3R-copper(I) aluminate, temperature: 300 by Boltzmann equation in r2SCAN+U -> mean fractional linewidth ⟨Γ/ω⟩ at T = 300 K from the r2SCAN+U phonon Boltzmann equation 1.94 %, κ$_C$/(κ$_P$ + κ$_C$) at T = 300 K (r2SCAN+U phonon BTE) 0.28 %
ZnNiO2 in P4/mmm, temperature: 300 by Boltzmann equation in r2SCAN+U -> mean fractional linewidth ⟨Γ/ω⟩ at T = 300 K from the r2SCAN+U phonon Boltzmann equation 3.20 %, κ$_C$/(κ$_P$ + κ$_C$) at T = 300 K (r2SCAN+U phonon BTE) 2.00 %